Simulation summary

crystal & case & method & mean nearest-neighbour distance [Å] & height difference between the highest and lowest nuclei in the film [Å] & minimum interatomic distance [Å] \\
\hline
cotunnite HfO2(010) surface & 4.9 Å thick layer & HSE & 2.005 & 4.944 & 1.917 \\